At the r2SCAN meta-GGA level, the Au_Ge defect (site 1 of 3) in IrGe4 in P3121 (sublattice concentration 1/24) shows a unit cell dimension a of 6.230 angstrom, a unit cell dimension c of 7.825 angstrom, a mean distance between the dopant and its 9 nearest neighbours of 2.823 angstrom and a ΔV/V (per-atom volumes) of 0.261 %.
According to r2SCAN meta-GGA, Au substituting for Pd (site 2 of 3) in Sr2Pd4CuGe3 in C222 (1 in 12) has a unit cell dimension a of 6.178 angstrom, a length of lattice vector b of 6.197 angstrom, a unit cell dimension c of 10.21 angstrom, a mean distance between the dopant and its 4 nearest neighbours of 2.601 angstrom and a ΔV/V (per-atom volumes) of 0.579 %.